Crystal, Symmetry, Method, Remark, Highest Γ-point phonon frequency [cm⁻¹]
C1 N2 Nb1 Ta5, "P3m1, trigonal", PET-OMat-S (machine-learned potential), without LO-TO splitting, 623